crystal, space group, theory, result
tetragonal HfTa4Mo5, P4/mmm, r²SCAN, n(Hf 5d) per atom summed over filled states 3.0; occupied Hf 5d band centre relative to EF -1.67 eV; n(Ta 5d) per atom summed over filled states 3.9; occupied Ta 5d band centre relative to EF -2.03 eV; n(Mo 4d) per atom summed over filled states 5.3; occupied Mo 4d band centre relative to EF -1.87 eV
cubic DyTl, Pm-3m, r²SCAN, n(Dy 5d) per atom summed over filled states 2.1; occupied Dy 5d band centre relative to EF -2.15 eV; n(Tl 6s) per atom summed over filled states 1.3; occupied Tl 6s band centre relative to EF -7.09 eV; n(Tl 6p) per atom summed over filled states 2.1; occupied Tl 6p band centre relative to EF -2.14 eV
BaRhP, Cmce, r²SCAN, n(Ba 5p) per atom summed over filled states 6.0; occupied Ba 5p band centre relative to EF -13.87 eV; n(Rh 4d) per atom summed over filled states 8.5; occupied Rh 4d band centre relative to EF -2.94 eV; n(P 3p) per atom summed over filled states 4.0; occupied P 3p band centre relative to EF -3.64 eV
monoclinic TlBr4, C2/m, r2SCAN+rVV10, n(Tl 6s) per atom summed over filled states 1.1; mean energy of the filled thallium 6s states measured from the valence band edge -5.87 eV; n(Tl 6p) per atom summed over filled states 1.4; n(Br 4p) per atom summed over filled states 5.2; mean energy of the filled bromine 4p states measured from the valence band edge -1.71 eV
orthorhombic La2Pd3Al5, Ibam, r²SCAN, n(La 5d) per atom summed over filled states 2.2; occupied La 5d band centre relative to EF -2.20 eV; n(La 4f) per atom summed over filled states 0.1; occupied La 4f band centre relative to EF -1.75 eV; n(Pd 4d) per atom summed over filled states 9.3; occupied Pd 4d band centre relative to EF -3.64 eV
monoclinic ZnScMo3O8, Cc, r2SCAN+U, n(Zn 3d) per atom summed over filled states 9.9; mean energy of the filled zinc 3d states measured from the valence band edge -5.75 eV; n(Sc 3d) per atom summed over filled states 1.1; mean energy of the filled scandium 3d states measured from the valence band edge -4.43 eV; n(Mo 4d) per atom summed over filled states 3.9; mean energy of the filled molybdenum 4d states measured from the valence band edge -3.48 eV
hexagonal Ba2Ag2AsP, P-6m2, r2SCAN+rVV10, n(As 4p) per atom summed over filled states 4.7; mean energy of the filled arsenic 4p states measured from the valence band edge -2.40 eV; n(P 3p) per atom summed over filled states 4.6; mean energy of the filled phosphorus 3p states measured from the valence band edge -2.44 eV
monoclinic Pa2IBr8, C2/m, r2SCAN+rVV10, n(Pa 6d) per atom summed over filled states 2.5; n(Pa 5f) per atom summed over filled states 1.7; mean energy of the filled protactinium 5f states measured from the valence band edge -2.03 eV; n(I 5p) per atom summed over filled states 5.1; mean energy of the filled iodine 5p states measured from the valence band edge -2.79 eV; n(Br 4p) per atom summed over filled states 5.1
orthorhombic NbBeBi, Cmcm, r2SCAN+rVV10, n(Nb 4d) per atom summed over filled states 4.2; occupied Nb 4d band centre relative to EF -2.25 eV; n(Bi 6s) per atom summed over filled states 1.8; occupied Bi 6s band centre relative to EF -10.66 eV; n(Bi 6p) per atom summed over filled states 3.1; occupied Bi 6p band centre relative to EF -2.87 eV
filled skutterudite LaOs4P12, Im-3, r²SCAN, n(La 5d) per atom summed over filled states 2.1; occupied La 5d band centre relative to EF -4.09 eV; n(La 4f) per atom summed over filled states 0.3; occupied La 4f band centre relative to EF -1.71 eV; n(Os 5d) per atom summed over filled states 7.2; occupied Os 5d band centre relative to EF -2.36 eV
Ta5As4, I4/m, r²SCAN, n(Ta 5d) per atom summed over filled states 4.1; occupied Ta 5d band centre relative to EF -2.61 eV; n(As 4s) per atom summed over filled states 1.6; occupied As 4s band centre relative to EF -11.50 eV; n(As 4p) per atom summed over filled states 3.5; occupied As 4p band centre relative to EF -3.78 eV
hexagonal ScNbSnC, P63mc, r²SCAN, n(Sc 3d) per atom summed over filled states 1.9; occupied Sc 3d band centre relative to EF -2.61 eV; n(Nb 4d) per atom summed over filled states 4.1; occupied Nb 4d band centre relative to EF -3.10 eV; n(Sn 5s) per atom summed over filled states 1.4; occupied Sn 5s band centre relative to EF -7.72 eV
monoclinic La2RhZn, P21/m, r²SCAN, n(Zn 3d) per atom summed over filled states 9.9; occupied Zn 3d band centre relative to EF -7.28 eV
CaPd2Al3, P6/mmm, r²SCAN, n(Pd 4d) per atom summed over filled states 9.4; occupied Pd 4d band centre relative to EF -3.91 eV; n(Al 3p) per atom summed over filled states 2.4; occupied Al 3p band centre relative to EF -3.24 eV
C12H34Gd2N2O26P4, P-1, r2SCAN+rVV10, n(Gd 4f) per atom summed over filled states 7.0; mean energy of the filled gadolinium 4f states measured from the valence band edge -2.16 eV; n(C 2p) per atom summed over filled states 2.7; mean energy of the filled carbon 2p states measured from the valence band edge -4.87 eV; n(P 3p) per atom summed over filled states 1.3; mean energy of the filled phosphorus 3p states measured from the valence band edge -5.11 eV
CrTaO4, P2/c, r2SCAN+U, n(Cr 3d) per atom summed over filled states 4.0; mean energy of the filled chromium 3d states measured from the valence band edge -2.25 eV; n(Ta 5d) per atom summed over filled states 2.3; mean energy of the filled tantalum 5d states measured from the valence band edge -4.70 eV; n(O 2p) per atom summed over filled states 4.9; mean energy of the filled oxygen 2p states measured from the valence band edge -3.47 eV
tetragonal Cs2PtI4Br2, I4/mmm, r2SCAN+rVV10, n(Br 4p) per atom summed over filled states 5.4; mean energy of the filled bromine 4p states measured from the valence band edge -2.29 eV
hexagonal Ca10Si3O12(SO4)3F2, P-6, r²SCAN, n(F 2p) per atom summed over filled states 5.8; mean energy of the filled fluorine 2p states measured from the valence band edge -3.44 eV
monoclinic potassium metathiosilicate (K2SiS3), C2/m, r2SCAN+rVV10, n(K 3p) per atom summed over filled states 6.0; mean energy of the filled potassium 3p states measured from the valence band edge -12.76 eV; n(Si 3p) per atom summed over filled states 2.2; n(S 3p) per atom summed over filled states 4.9; mean energy of the filled sulfur 3p states measured from the valence band edge -1.71 eV
orthorhombic CuPtPSe2, Cmc21, r²SCAN, n(Se 4p) per atom summed over filled states 4.5; occupied Se 4p band centre relative to EF -4.26 eV
tetragonal MgNi2O4, I41/a, r2SCAN+U, n(Ni 3d) per atom summed over filled states 8.0; mean energy of the filled nickel 3d states measured from the valence band edge -3.79 eV; n(O 2p) per atom summed over filled states 5.1; mean energy of the filled oxygen 2p states measured from the valence band edge -3.72 eV
orthorhombic Sc2AgGa3, Fmmm, r²SCAN, n(Ga 4p) per atom summed over filled states 2.5; occupied Ga 4p band centre relative to EF -3.13 eV
orthorhombic BaPt4B, Pnma, r²SCAN, n(Ba 5p) per atom summed over filled states 6.0; occupied Ba 5p band centre relative to EF -12.98 eV; n(Pt 5d) per atom summed over filled states 9.0; occupied Pt 5d band centre relative to EF -3.20 eV; n(B 2p) per atom summed over filled states 2.5; occupied B 2p band centre relative to EF -5.23 eV
monoclinic CeAg2Cl8, C2/c, r2SCAN+rVV10, n(Ag 4d) per atom summed over filled states 9.9; mean energy of the filled silver 4d states measured from the valence band edge -2.34 eV; n(Ce 5d) per atom summed over filled states 2.0; n(Ce 4f) per atom summed over filled states 1.0; mean energy of the filled cerium 4f states measured from the valence band edge -1.80 eV; n(Cl 3p) per atom summed over filled states 5.3